Computed values

Crystal & Symmetry & Method & Remark & Formation energy referenced to the Pm$\bar{3}$m phases of Hf$_{3}$Pb and Pt$_{3}$Pb [meV per atom] \\
\hline
HfPt2Pb & P4/mmm & DFT-PBEsol & doubtful: the cell and its end members may not have kept one structure & -322.1 \\